First-principles data

* Zr–N bond cleavage in ZrF3-NH2 (a cluster model of the oxidized zirconium nitride surface) by F⁻ in aqueous solution, extra explicit waters: 3, etchant: 1 M, path: new group binds to the metal first: B3LYP-D4/C-PCM (remark: this method missed its lab check; the metal has fewer neighbors than in many solids, so may react far more easily than its film; the metal may hold too few waters; ωB97M-V's barriers on metals are below measured ones) Gibbs energy rise at 25 °C (between the two points that set ωB97M-V's barrier) 57.5 kJ/mol
* aqueous cleavage of the Si-As bond of SiH2(OH)-AsH2 (a cluster model of arsenic-doped silicon) by F⁻ with NH4⁺, extra explicit H2O: 3, etchant: 1 mol/L, preassociated, mechanism: associative: B3LYP-D4/C-PCM (remark: this method missed its lab check) Gibbs energy rise at 25 °C (between the two points that set ωB97M-V's barrier) 48.6 kJ/mol
* aqueous cleavage of the Zn-O bond of Zn(OH)(H2O)2-OZn(OH)(H2O)2 (a cluster model of an oxide of In, Ga, Zn or Sn, such as IGZO or ITO) by HF2⁻ with NH4⁺, via initial addition of the incoming ligand to the metal, 1 M etchant as a preformed complex, 3 added explicit waters: B3LYP-D4/C-PCM (remark: this method missed its lab check; the metal has fewer neighbors than in many solids, so may react far more easily than its film; the metal may hold too few waters; ωB97M-V's barriers on metals are below measured ones; forms with a further bridge, which can be much lower, were left out) Gibbs energy rise at 25 °C (between the two points that set ωB97M-V's barrier) 70.9 kJ/mol
* Sn–O bond-breaking reaction of HCl with the Sn(OH)3-OSn(OH)2CH3 cluster (Sn-oxo photoresist model) in water, via initial addition of the incoming ligand to the metal, 1 M etchant as a preformed complex, 3 added explicit waters: B3LYP-D4/C-PCM (remark: this method missed its lab check; the metal has fewer neighbors than in many solids, so may react far more easily than its film; the metal may hold too few waters; ωB97M-V's barriers on metals are below measured ones; forms with a further bridge, which can be much lower, were left out) Gibbs energy rise at 25 °C (between the two points that set ωB97M-V's barrier) 26.3 kJ/mol
* the aqueous cleavage of the Al-N bond of Al(NH2)2(NH3)-NHAl(NH2)2(NH3) (a cluster model of AlN) by H2O2 (keeping its O-O bond), 3 further explicit waters, etchant at 1 mol/L, a path on which the metal first binds the new group: B3LYP-D4/C-PCM (remark: this method missed its lab check; the metal has fewer neighbors than in many solids, so may react far more easily than its film; the metal may hold too few waters; ωB97M-V's barriers on metals are below measured ones; forms with a further bridge, which can be much lower, were left out) Gibbs energy rise at 25 °C (between the two points that set ωB97M-V's barrier) 56.2 kJ/mol
* aqueous-phase ring-opening Si–O cleavage by H3PO4 at the Si(OH)2-O linkage of Si(OH)2O(SiH2O) (a cluster model of strained SiO2), 3 added explicit waters, c(etchant) = 1 mol/L, along the associative path: B3LYP-D4/C-PCM (remark: this method missed its lab check) Gibbs energy rise at 25 °C (between the two points that set ωB97M-V's barrier) 18.3 kJ/mol
* the aqueous cleavage of the Si-Cl bond of Si(SiH3)3-Cl (a cluster model of silicon after a halogen's etch) by water, 1 further explicit water, in pure water, direct path with no adduct: B3LYP-D4/C-PCM (remark: this method missed its lab check; rough, as its top isn't a saddle; a lower path may exist) Gibbs energy rise at 25 °C (between the two points that set ωB97M-V's barrier) 84.5 kJ/mol
* Zr–O scission reaction between HF and a water-solvated zirconium silicate cluster (ZrF3-OSi(OH)3), extra explicit waters: 3, etchant: 1 M, path: new group binds to the metal first: B3LYP-D4/C-PCM (remark: this method missed its lab check; the metal has fewer neighbors than in many solids, so may react far more easily than its film; the metal may hold too few waters; ωB97M-V's barriers on metals are below measured ones; forms with a further bridge, which can be much lower, were left out) Gibbs energy rise at 25 °C (between the two points that set ωB97M-V's barrier) 34.6 kJ/mol
* the aqueous cleavage of the Si-N bond of Si(NH2)3-NHSi(CH3)3 (a cluster model of SiCN) by water (helped by H3PO4), 3 further explicit waters, etchant at 1 mol/L, associative path: B3LYP-D4/C-PCM (remark: this method missed its lab check; probably overstates the barrier, as another protonated group would leave first; another of the molecules may react from a side branch more easily; rough, as its top isn't a saddle; ωB97M-V's Si-N barriers are far below those from measured etch rates) Gibbs energy rise at 25 °C (between the two points that set ωB97M-V's barrier) 35.0 kJ/mol
* the aqueous cleavage of the Si-Si bond of SiF3-SiH2PH2 (a cluster model of phosphorus-doped silicon) by water, 3 further explicit waters, in pure water, associative path: B3LYP-D4/C-PCM (remark: this method missed its lab check) Gibbs energy rise at 25 °C (between the two points that set ωB97M-V's barrier) 104.1 kJ/mol
* F⁻-mediated oxidation of the Ge-H linkage of cluster Ge(SiH3)3-H (SiGe model) by H2O2 in H2O, 3 extra waters included explicitly, relative to the preassociated etchant at 1 M, single-step oxidation path: B3LYP-D4/C-PCM (remark: this method missed its lab check; B3LYP-D4 and ωB97M-V disagree, so the saddle may be misplaced; ωB97M-V's barriers for Ge and SiGe are far above those from measured etch rates) Gibbs energy rise at 25 °C (between the two points that set ωB97M-V's barrier) 115.2 kJ/mol
* the aqueous oxidation of the Si-Si bond of Si(OH)2-Si on an edge of a ten-atom cage cut from silicon and capped with H, as on a (100) face (a cluster model of silicon) by H2O2 with HF, 3 further explicit waters, etchant at 1 mol/L, its parts already together, multistep oxidation: B3LYP-D4/C-PCM (remark: this method missed its lab check) Gibbs energy rise at 25 °C (between the two points that set ωB97M-V's barrier) 77.0 kJ/mol